Calculated properties

rVV10 predicts that PoBiBr in P3m1 has a lowest optical phonon at the zone centre (negative if imaginary) of 65.71 cm⁻¹.
PBEsol gives SrAuAs(110) in I4₁md (4.6-Å-thick slab) a surface energy of 0.70 J/m².
r2SCAN+rVV10 predicts that a neutral Al vacancy (V(Al)) (site 2 of 7) in Al₇P₆As in R3m (cell size N_atoms = 56) (remark: doubtful: the moment doesn't fit the electron count, so bands are partly filled on this k-mesh) has a net spin moment of the cell of 1.444 μB and a largest spin moment on one atom of 0.237 μB.
PBEsol predicts that PbZrO₃ in Imma has a calculated widest gap near the Fermi level of 2.046 eV and a calculated gap between filled and empty levels of 2.046 eV.
rVV10 gives a neutral Ga vacancy in InGaSSe in C2/m (24-atom cell, from the pure elements) a formation energy of 2.82 eV.
r2SCAN gives a neutral Rh vacancy (V(Rh)) in Mg₄Rh₂PtAu in R-3m (32-atom supercell, elemental reference states) a formation energy of 0.91 eV.
HSE06 gives a substitutional P impurity at the Te site (P(Te)) in AgHg₂GaTe₄ in I-42m (on 1 of 16 sublattice sites) a calculated widest gap near the Fermi level of 0.581 eV and a calculated gap between filled and empty levels of 0.000 eV.
r2SCAN predicts that a neutral Ge vacancy in Nb5Ge in Cmmm (24-atom cell) (remark: doubtful: the result may have an error that comes from the set-up or the analysis) has a mean outward shift of the defect site's first shell of neighbours of -0.030 Å.
PBEsol gives Al₂BP₂As in I-4m2 (remark: without LO-TO splitting) a highest zone-center phonon frequency of 629 cm⁻¹.
LDA gives 2H-NbSe2 in P63/mmc (remark: doubtful: the cells may differ in a second way, such as a distortion that only some of them made, so their differences needn't come from the stated change) a density of states within about 0.4 eV of the Fermi level of 0.742 states/eV per atom.
r2SCAN predicts that the (11-20) surface of BaHfAu2Ga2 in P-6m2 (4.4 Å film) has a mean distance to the nearest neighbour of 2.822 Å, a distance between the film's outermost nuclei of 2.576 Å and a shortest distance between two atoms of 2.672 Å.
r2SCAN+D3(BJ)-ATM gives a sheet of WMo₃Se₄Te₄ in Cm (layer count 3) a cleavage energy of 0.40 J/m².